Compound & Space group & System & Functional & Density of electronic states g(E) within roughly 0.2 eV on either side of the Fermi level [states/eV per atom] \\
\hline
(001)-oriented MnP-type NiSi surface & #62 & 5.5-Å-thick slab & RPBE & 0.578 \\